{"compound": "gas-phase EI fragmentation pathway NbH4 + e⁻ → NbH3 + H⁺ + 2e⁻", "method": "CCSD(T)//ωB97X-D3(BJ)", "remark": "not checked against measurements; a structure keeps a stray imaginary mode", "thermodynamic energy threshold E_thr at 0 K [eV]": 16.39}
{"compound": "gaseous W(CO)4(PH3)⁻", "system": "doublet, anion of: tetracarbonyl(phosphine)tungsten", "method": "ωB97X-D3(BJ)", "smallest tungsten–carbon internuclear separation (central atom to ligand) [Å]": 1.941, "largest W–C separation between centre and ligand [Å]": 2.028, "interatomic distance d(W-P) [Å]": 2.423, "min ∠C-W-C [°]": 90, "maximum C–W–C valence angle [°]": 160, "θ_min(C–W–P) [°]": 88}
{"compound": "Ir2Si-terminated MnP-type IrSi(101) / 7 atomic planes of Ta-terminated rock-salt TaN(111) / Ir2Si-terminated MnP-type IrSi(101) junction", "system": "layers named in order from the bottom, domain matching 4:12:4 in surface cells, strain within 3.1%, close-packed rows offset in azimuth by 13° then 13° relative to the preceding layer, two leads crystallographically aligned", "method": "r²SCAN", "remark": "an idealized interface; a layer is distorted or partly rebuilt; a lower structure may exist", "interface distance d_int between TaN and the bottom IrSi [Å]": 2.16, "nearest-neighbour Si–N spacing (minimum) between the underlying IrSi and the TaN [Å]": 3.46, "nearest-neighbour Si–Ta spacing (minimum) between the underlying IrSi and the TaN [Å]": 2.71, "nearest-neighbour Ir–N spacing (minimum) between the underlying IrSi and the TaN [Å]": 3.33, "nearest-neighbour Ir–Ta spacing (minimum) between the underlying IrSi and the TaN [Å]": 2.60}
{"compound": "HfCp(NMe2)3 adsorbed on bare Ge(100), with buckled dimers (p(2×2))", "system": "non-dissociative adsorption, θ = 0.78 nm⁻²", "method": "rev-vdW-DF2//r2SCAN+rVV10", "remark": "the same calculation in r2SCAN+rVV10 missed its lab check; partly dissociated, with a bond stretched by over 18%", "adsorption energy (negative if bound) [eV]": -1.40}
{"compound": "clean ruthenium (0001) surface", "system": "reaction RuO4 → RuO3* + O* at a full inhibitor layer of trichloro(propyl)silane (bound by Si(nPr)Cl3 → SiC3H7Cl* + 2 Cl*; 1.3 per nm²), less one molecule per cell,, cell footprint 1.57 nm²", "method": "r2SCAN+rVV10", "remark": "not checked against measurements; from a constrained structure, not a true saddle", "apparent activation energy relative to the separated reactants [eV]": -5.42, "change in transition-state energy due to the inhibitor (inhibited − uninhibited, most favorable site on each) [eV]": -0.16}
{"compound": "underdense amorphous InGaZnO4 of density 5.24 g/cm³", "system": "O atom (of a hydroxyl; neighbours Ga at 1.84 Å (which has 4 O), Zn at 2.00 Å (4 O); H at 0.982 Å; 0.98 Å from the defect) at interstitial H (charge +1; as a hydroxyl; nearest metals Ga at 2.3 Å, Zn at 2.6 Å, Zn at 2.8 Å, Ga at 3.3 Å and In at 3.5 Å)", "method": "r²SCAN", "remark": "such values missed their lab check; a learned potential made the glass", "¹⁷O QCC (C_Q) [MHz]": 7.55, "quadrupolar asymmetry parameter ηQ": 0.51}
{"compound": "bare RuAl (110) substrate", "system": "Ru atom (bonded to 6 C, and to Al of the surface) of intact adsorbed (benzene)(1,3-cyclohexadiene)ruthenium, adsorption density 1.00 nm⁻²", "method": "RPBE ΔSCF on r2SCAN+rVV10 geometries", "remark": "its lab check passed, but had no case like this; partly dissociated, with a bond stretched by over 18%; at best metastable, as a reacted form is lower; less sure for a transition metal in a compound", "ΔEB(Ru 3d5/2) relative to the substrate line [eV]": 1.35}
{"compound": "aqueous conversion of [Co(C3H6NO3)(H2O)4]⁺ (octahedral, quartet, ligand bound by 1 amine N and 1 carboxyl O, protonated at alcohol O) to [Co(C3H6NO3)(H2O)3]⁺ (octahedral, quartet, ligand bound by 1 alcohol OH, 1 amine N and 1 carboxyl O, protonated at coordinated alcohol O)", "system": "balanced by liquid water; ligand, in any protonation state: L-serinate", "method": "PBE0-D3(BJ)/SMD//B3LYP-D4 with no outer waters", "remark": "not checked against measurements", "change in standard Gibbs free energy at 25 °C [kJ/mol]": -0.3}